DFT-HSE06 run on alpha-gallium(III) nitride, Be on the Ga site paired with F in an interstitial position, charge -1, spin 1/2, about Cs symmetry, nucleus: Ga with 4 N at 1.87 to 1.96 Å, 1.87 Å from the atom with the most spin finished: ⁶⁹Ga quadrupole coupling constant = 20.9 MHz, η = 0.70, spin density integrated over the atom's Voronoi cell = -0.005 electrons, s contribution to the site's PAW-sphere spin magnetisation = -0.006 electrons, spin-up minus spin-down p occupation in the atom's PAW sphere = -0.013 electrons, atomic d spin population ρ_d (PAW sphere) = 0.009 electrons
DD-PBE0 on HSE06 geometries run on beta-Ga2O3 (C2/m), F on O's site next to Fe on Ga's site, charge 0, spin 2, on the O site with 3 Ga at a mean 1.91 Å and the Ga site with 6 O at a mean 2.00 Å, about C1 symmetry, nucleus: Ga with 4 O at 1.81 to 1.86 Å, 3.37 Å from the atom with the most spin finished: ⁶⁹Ga quadrupole coupling constant = 17.6 MHz, spin density integrated over the atom's Voronoi cell = 0.005 electrons